At the MACE-MPA-0 (machine-learned potential) level, AlSc$_{3}$Y$_{2}$N$_{6}$ (space group C2/m) (at a pressure of 5 GPa) shows a mean atomic volume of 11.8 Å^3/atom. At the GGA-PBE level, FeB (iron monoboride) (space group Pnma) (under uniaxial strain of +1% in the [001] direction) shows a net spin moment of 0.56 μ_B/atom. When unstrained FeB (Pnma) is measured, the saturation moment per atom is 0.56 μB (extrapolated to 0 K).